MgNi$_{21}$In$_6$N$_7$ [R$\bar{3}$] by r2SCAN meta-GGA -> E$_f$ -0.15 eV atom⁻¹
NiSn$_2$Sb [I$\bar{4}$2d] by r2SCAN+rVV10 -> E$_f$ 0.07 eV atom⁻¹
Ti$_3$PtAu$_2$BN$_2$ [P$\bar{3}$m1] by r2SCAN meta-GGA -> E$_f$ -1.16 eV atom⁻¹
SnP$_4$O$_{11}$ [C2/m] by r2SCAN+rVV10 -> E$_f$ -2.14 eV atom⁻¹
CrGa$_4$ [Im$\bar{3}$m] by r2SCAN meta-GGA -> E$_f$ -0.10 eV atom⁻¹
NiRhSnTe [P21/m] by r2SCAN meta-GGA -> E$_f$ -0.32 eV atom⁻¹
Mo$_5$Sb$_2$P$_4$ [P$\bar{6}$m2] by r2SCAN meta-GGA -> E$_f$ -0.47 eV atom⁻¹
WSi$_2$P$_4$ [R3m] by r2SCAN meta-GGA -> E$_f$ -0.29 eV atom⁻¹
PbZr$_2$O$_6$ [Pbca] by r2SCAN meta-GGA -> E$_f$ -2.79 eV atom⁻¹
Cr23OsO72 [Pm] by r2SCAN+rVV10 -> E$_f$ -1.62 eV atom⁻¹
Ca$_3$La$_2$Ni$_7$ [P$\bar{3}$m1] by r2SCAN+rVV10 -> E$_f$ -0.04 eV atom⁻¹
ZrBe$_2$C$_2$ [P$\bar{3}$m1] by r2SCAN meta-GGA -> E$_f$ -0.50 eV atom⁻¹
TmAgSe$_2$ [Pnma] by r2SCAN meta-GGA -> E$_f$ -1.42 eV atom⁻¹
ScTaGe [I4/mmm] by r2SCAN meta-GGA -> E$_f$ -0.64 eV atom⁻¹
Ir$_2$ZnGe [Fm$\bar{3}$m] by DFT (PBEsol) -> E$_f$ -0.20 eV atom⁻¹
Ba$_2$NiH$_4$ [Pnma] by r2SCAN+rVV10 -> E$_f$ -0.57 eV atom⁻¹
LiFe$_7$Co$_{16}$Sn$_7$P [R3m] by r2SCAN meta-GGA -> E$_f$ -0.05 eV atom⁻¹
ScHf$_5$N$_4$ [C2/m] by r2SCAN meta-GGA -> E$_f$ -1.59 eV atom⁻¹
CaZnSe2 [P3m1] by r2SCAN+rVV10 -> E$_f$ -1.42 eV atom⁻¹
Y3Ge5 [Fdd2] by r2SCAN meta-GGA -> E$_f$ -0.77 eV atom⁻¹
Nb$_8$Ga$_3$C$_7$ [R$\bar{3}$m] by r2SCAN meta-GGA -> E$_f$ -0.55 eV atom⁻¹
ScTaB$_3$ [Cmcm], ISPIN = 1 by r2SCAN meta-GGA -> E$_f$ -0.89 eV atom⁻¹
Cs6Zn2O5 [Cm] by r2SCAN+rVV10 -> E$_f$ -1.43 eV atom⁻¹
W$_9$Tc$_{11}$Zn$_3$Si$_{37}$ [P4mm] by r2SCAN meta-GGA -> E$_f$ -0.38 eV atom⁻¹
Sc8As3Se4 [C2/m] by r2SCAN meta-GGA -> E$_f$ -1.61 eV atom⁻¹
Zr3Ta8C7 [R-3m], no spin by r2SCAN meta-GGA -> E$_f$ -0.68 eV atom⁻¹
K2VMo7S16 [P1] by r2SCAN meta-GGA -> E$_f$ -0.99 eV atom⁻¹
Pd$_9$Si$_2$ [Pnma] by r2SCAN meta-GGA -> E$_f$ -0.45 eV atom⁻¹
TiGeF$_6$ [R3] by r2SCAN meta-GGA -> E$_f$ -3.07 eV atom⁻¹
LuScPd [C2/m] by r2SCAN meta-GGA -> E$_f$ -0.66 eV atom⁻¹
Cd3SiO5 [P4/nmm] by r2SCAN meta-GGA -> E$_f$ -1.89 eV atom⁻¹
RbFe(CO$_3$)(SeO$_3$) [R3] by r2SCAN+U+rVV10 -> E$_f$ -1.49 eV atom⁻¹